Q: What does DFT-LDA give for Al₂SeSCl₂ (Pm)?
A: The directionally averaged hole effective mass (harmonic mean) is 1.224 m_0.

Q: What does DFT-LDA give for TiIr2Ni (I-4m2) (remark: doubtful: it includes the strain energy of another functional's geometry)?
A: The ΔE_f is -0.51 eV atom⁻¹.

Q: What does DFT (PBEsol) give for WMo2O6 (C222)?
A: The average volume per atom is 21.3 Å^3/atom.

Q: What does r2SCAN meta-GGA give for Li₅AgO₄ (C2/m)?
A: The ΔE_f is -1.67 eV atom⁻¹.

Task: estimate the GW (G0W0@r2SCAN) result for Ba2PbMnO6 (P-3m1) (spins parallel).
Answer: computed VBM–CBM gap 2.65 eV

Task: estimate the DFT (PBEsol) result for CoNi₅Cu₄ (P4/mmm) (-2.4% uniaxial strain along [100], other dimensions held).
Answer: magnetic moment per atom 0.29 μB per atom

Task: estimate the SevenNet-l3i5 (machine-learned potential) result for Al9Y3N2 (P-3m1).
Answer: lowest zone-center optical phonon frequency (negative if imaginary) -144.2 cm⁻¹

Q: What does HSE06 hybrid DFT give for Mg₄Mn₃S₆Se (R3m) (on the lattice of Mg4Hg3S6Se)?
A: The magnetic moment per atom is 1.07 μB per atom.

Q: What does MACE-MPA-0 (machine-learned potential) give for Rh₂In₃ (P3̄m1)?
A: The c44 is 42.13 GPa, the Poisson's ratio (Voigt–Reuss–Hill average) is 0.301, the polycrystalline longitudinal elastic wave velocity v_l is 4.119 km/s, the isotropic aggregate V_S is 2.197 km/s and the Debye temperature Θ_D from the average sound velocity is 269.5 K.

Q: What does rev-vdW-DF2 give for Pt4S6SeTe (P3m1)?
A: The electronic density of states near the Fermi level (within about 0.4 eV) is 0.251 states/eV per atom.

Task: estimate the MACE-MPA-0 (machine-learned potential) result for UPd₂Si₂ (I4/mmm).
Answer: ΔE_f -0.63 eV atom⁻¹

Q: What does DFT (PBEsol) give for Bi₂S₃ (Pccn) (+0.8% biaxial strain in the (001) plane) (remark: doubtful)?
A: The directionally averaged hole effective mass (harmonic mean) is 0.455 m_0.

Task: estimate the PET-OMat-S (machine-learned potential) result for NaInHfF₆ (P312).
Answer: average volume per atom 19.4 Å^3/atom

Q: What does r2SCAN meta-GGA give for an atomically thin sheet of ZrSe₃?
A: The ionization potential is 5.67 eV.

Task: estimate the PBEsol+D3(BJ) result for In₅GaSb₅As (P3m1).
Answer: computed VBM–CBM gap 0.00 eV

Q: What does SOGGA give for BaTiS₃ (P4mm) (remark: doubtful)?
A: The ΔE_f is -1.69 eV atom⁻¹.